First-principles data

When NbZrSn2O8 (space group P-4m2) is calculated with MACE-MPA-0 (machine-learned potential), the volume is 11.9 Å³/atom.
We ran PW91 on hexagonal BiNa3 (space group P63/mmc, No. 194) and found that its volume is 31.8 Å³/atom.
We ran MACE-MPA-0 (machine-learned potential) on In3Au3GaSb (space group R3m) and found that its formation energy is -0.11 eV/atom.
We ran MACE-MPA-0 (machine-learned potential) on Pt6Co5Fe (space group Cmmm, No. 65) and found that its bulk modulus is 230 GPa.
We ran PW91 on ZrHfCN (space group R3m, No. 160) (-2% equibiaxial strain in (0001)) and found that its calculated band gap is 0.00 eV.
When Pb2BaAs2O8 (space group P1, No. 1) (+1% equibiaxial strain in (010)) is calculated with GGA-PBEsol, the mean electron effective mass is 0.48 m_e.
We ran GGA-PBEsol on CsCl-type TlY (space group Pm-3m) and found that its density of states within about 0.2 eV of the Fermi level is 0.692 states/eV per atom, its mean Fermi velocity is 3.659 10⁵ m/s, its Drude plasma energy (mean over directions) is 3.989 eV and its resistivity times mean free path, ρλ (mean over directions) is 20.31 10⁻¹⁶ Ω m².
When AlN (space group P63/mmc, No. 194) is calculated with BLYP, the bulk modulus is 218 GPa. As measured, AlN (P63mc) has a bulk modulus of 201 GPa (ceramic, hot pressed, 1% porosity).